DFT results

Zr3Mg [Pmm2]
functional: rev-vdW-DF2
mean Fermi velocity: 2.066 10⁵ m/s

Ge3Sn [R3m]
functional: r2SCAN
remark: metallic, and in good metals electrons carry most of the heat; the lattice part leaves out scattering by electrons, so may be too high
lowest optical phonon at the zone centre (negative if imaginary): 53.43 cm⁻¹
mean lattice thermal conductivity at 300 K: 28.51 W/(m K)
lattice thermal conductivity across the c axis at 300 K: 29.90 W/(m K)
lattice thermal conductivity along the c axis at 300 K: 25.75 W/(m K)
mean lattice thermal conductivity at 300 K with a single isotope of each element: 31.52 W/(m K)